Computed values

| formula | symmetry | measured | method | calculated maximum bandgap in the neighbourhood of the Fermi energy [eV] | calculated HOMO-LUMO gap [eV] |
|---|---|---|---|---|---|
| ordered Si0.5Ge0.5 | P3m1 | Si0.5Ge0.5 (alloy, amorphous): optical gap = 1.43 eV (film, hydrogenated a-Si,Ge:H, about 50 at.% Ge, magnetron sputtered, Tauc plot) | PBE | 0.491 | 0.491 |